Within r2SCAN+rVV10+SOC, a neutral carbon vacancy (Vac<sub>C</sub>) (next to 3 Ta and 3 V) in C<sub>3</sub>Nb<sub>3</sub>TaV<sub>2</sub> in No. 156 (36-atom cell, from the pure elements) (remark: doubtful: it includes the strain energy of another functional's geometry) is found to have a formation enthalpy of 3.32 eV.

A neutral molybdenum vacancy (V<sub>Mo</sub>) (site 2 of 2) in ordered TaW<sub>0.25</sub>Mo<sub>0.75</sub> in No. 47 (32-atom cell, from the pure elements) was studied in r2SCAN, where its formation enthalpy equals 3.54 eV.

A neutral iridium-on-molybdenum antisite defect (Ir<sub>Mo</sub>) (next to 3 Ir, 10 Mo and 1 Pt) in AlIr<sub>2</sub>Mo<sub>12</sub>Pt in No. 25 (32-atom cell, from the pure elements) was studied in PBEsol, where its formation enthalpy equals -0.10 eV.

A neutral hydrogen interstitial (H<sub>i</sub>) in RuTi<sub>2</sub>Zn in No. 123 (32-atom cell, from the pure elements) was studied in r2SCAN, where its formation enthalpy equals 0.19 eV.

A neutral tin-on-zirconium antisite defect (Sn<sub>Zr</sub>) (site 2 of 2) in S<sub>2</sub>Se<sub>2</sub>SnZr in No. 8 (24-atom cell, from the pure elements) was studied in PET-OMAD-S (machine-learned potential), where its formation enthalpy equals 3.11 eV.

A neutral calcium vacancy (V<sub>Ca</sub>) in CaGeIr<sub>2</sub>Si in No. 107 (25-atom cell, from the pure elements) was studied in PET-OMat-S (machine-learned potential), where its formation enthalpy equals 3.02 eV.

A neutral niobium vacancy (V<sub>Nb</sub>) (site 1 of 5) in InNb<sub>12</sub>Pd<sub>3</sub> in No. 47 (32-atom cell, from the pure elements) was studied in r2SCAN-L (remark: doubtful: it includes the strain energy of another functional's geometry), where its formation enthalpy equals 2.34 eV.

Within vdW-DF2, a neutral indium vacancy (V<sub>In</sub>) (site 4 of 5) in ordered In<sub>0.625</sub>Al<sub>0.375</sub>P<sub>0.125</sub>Sb<sub>0.875</sub> in No. 6 (32-atom cell, from the pure elements) (remark: doubtful: it includes the strain energy of another functional's geometry) is found to have a formation enthalpy of 1.25 eV.